Computed values

LDA gives CdZn₅Se₆ [R3m, #160] (remark: doubtful: it includes the strain energy of another functional's geometry) a formation energy of -0.55 eV/atom.

r2SCAN+D3(BJ) gives BeZnI₃Br [P1, #1] a formation energy of -0.96 eV/atom.

LDA gives MgPtCu4 [F-43m] a formation energy of -0.21 eV/atom.

PBEsol gives GdSnO [C2/m] a formation energy of -2.13 eV/atom.

PBEsol gives HfGa₂Al₃ [P4̄m2, #115] a formation energy of -0.23 eV/atom.

MACE-MPA-0 (machine-learned potential) gives Ta₃Ir [Pm3̄n, #223] a formation energy of -0.46 eV/atom.

r²SCAN gives Ba3In2As4 [C2/m] a formation energy of -1.05 eV/atom.

optB88-vdW gives ZrSnGe₂O₈ [Imm2, #44] (remark: doubtful: it includes the strain energy of another functional's geometry) a formation energy of -2.25 eV/atom.

HSE06 predicts that Zr2AuP [Amm2] has a formation energy of -0.94 eV/atom.

HSE06 gives Cs₂KMoBr₄F₂ [I4/mmm, #139] a formation energy of -1.96 eV/atom.

PET-OMAD-S (machine-learned potential) predicts that LaPtSn₃ [I4mm, #107] has a formation energy of -0.67 eV/atom.

LDA predicts that CdTiTeO₆ [P312, #149] (remark: doubtful: it includes the strain energy of another functional's geometry) has a formation energy of -2.07 eV/atom.